Simulation summary

Task: estimate the DFT-PBEsol result for ScNiZn4 [P-6m2] (with the lattice vectors of YNiZn4).
Answer: DOS near EF (about ±0.2 eV) 0.569 states/eV per atom, orientationally averaged unscreened plasma frequency 4.357 eV, ħω_p,ab 3.932 eV, Drude plasma frequency for light polarized along c 5.103 eV, product of resistivity and electron mean free path, averaged over directions 12.50 10⁻¹⁶ Ω m² and basal-plane ρλ 14.20 10⁻¹⁶ Ω m²

Task: estimate the DFT-HSE06 result for NaLi2YSb2 [P-3m1].
Answer: theoretical Eg 0.3 eV

Task: estimate the BEEF-vdW result for ZrRu2Zn [P4/mmm].
Answer: elastic stiffness constant C13 146.7 GPa, elastic stiffness constant C33 227.5 GPa, elastic stiffness constant C44 91.79 GPa, Poisson's ratio (Voigt–Reuss–Hill average) 0.326, polycrystalline longitudinal sound velocity 5.274 km/s and transverse elastic wave velocity in the polycrystal 2.682 km/s

Task: estimate the rVV10 result for Pt3Te5Se [R3].
Answer: DOS near EF (about ±0.4 eV) 0.407 states/eV per atom, GH 28.90 GPa, E_Hill 73.55 GPa, highest zone-center phonon frequency of the computed cell 162.0 cm⁻¹, mixing energy relative to PtSe2 and PtTe2 in the P-3m1 structure 8.235 meV/atom and Poisson's ratio (Voigt–Reuss–Hill average) 0.273

Q: What does DFT-PBEsol give for Ni2Au [Fd-3m]?
A: The average volume per atom is 12 Å³ per atom.

Task: estimate the DFT-r2SCAN result for CaZrSb [P4/nmm].
Answer: electron-phonon resistivity at 300 K 26 μΩ-cm

Q: What does DD-RSH-CAM give for ZnIn2PbCl6 [R3]?
A: The theoretical Eg is 4.2 eV.

Task: estimate the LAK result for AlN [P63/mmc] (remark: doubtful: it includes the strain energy of another functional's geometry).
Answer: E − EWZ 378.1 meV/atom